hydroxylated monoclinic ZrO2(-111), with 4.5 bridging OH per nm², surface O atom (bonded to 3 Zr, and to Zr of the adsorbate; 0.9 Å below the adsorbate-free surface's top heavy atom) beside the adsorbed product of the step O-H* + Zr(NEtMe)4 → O-Zr(NEtMe)3* + HNEtMe, coverage 0.75 per nm² by r²SCAN+rVV10 (remark: the product may have lower forms) -> shortest O-Zr bond distance 2.20 angstrom, longest O–Zr bond length 2.34 angstrom, substrate–adsorbate bond distance d(O–Zr) 2.23 angstrom